Formula & Functional & Breakdown voltage [V] & Peak field at breakdown [MV/cm] & Log10 of the tunnelling current at breakdown [A/cm²] & Holes' ionisation threshold [eV] \\
\hline
2H-AlGaN2 drift region with a thickness of 10 µm and a doping level of 2 × 10¹⁵ cm⁻³ & Quantum ESPRESSO (PBE) & 2460 & 2.66 & -6.58 & 3.90 \\